DFT results

| crystal | space group | theory | remark | formation energy from the elements [eV/atom] |
|---|---|---|---|---|
| Pt₂Ge | P6₃/mmc | revPBE | doubtful: it includes the strain energy of another functional's geometry | -0.16 |
| Ta₂Nb₃As₅ | C2/m | GGA-PBEsol | - | -0.27 |
| GaBN2 | Pmm2 | PET-MAD-S 1.6 (machine-learned potential) | doubtful: it includes the strain energy of another functional's geometry | -0.56 |
| Sn₂GeSiO₈ | C2/m | GGA-PBE | doubtful: it includes the strain energy of another functional's geometry | -1.78 |